First-principles data

SiAs4S8 (space group F-43m) | r2SCAN+rVV10, without spin-orbit coupling, averaged at 300 K, over all directions | mean hole effective mass m_h* 0.64 m0